Simulation summary

We ran PBE+D3 on rhombohedral Sb2SSeTe (space group R3m, #160) (remark: without LO-TO splitting) and found that its highest phonon wavenumber at q = 0 (without LO–TO splitting) is 228 1/cm.
When trigonal InB2N2P (space group P3m1, #156) is calculated with DFT-r2SCAN (remark: without LO-TO splitting), the highest phonon wavenumber at q = 0 (without LO–TO splitting) is 978 1/cm.
When elpasolite cesium lithium yttrium chloride (under uniaxial strain of -2.4% in the [001] direction, other dimensions fixed) is calculated with DFT-PBE (remark: without LO-TO splitting), the highest phonon wavenumber at q = 0 (without LO–TO splitting) is 274 1/cm.
We ran PET-OMat-S (machine-learned potential) on HfZr2TiO8 (space group C222) (+1.6% uniaxial strain along [001], other dimensions held) (remark: without LO-TO splitting) and found that its highest phonon wavenumber at q = 0 (without LO–TO splitting) is 769 1/cm.